Re_1 on Ag(111)
functional: r²SCAN+rVV10
remark: this method missed its lab check on metal adatoms
energy of adsorption from the free atom (negative for stable adsorption): -2.217 eV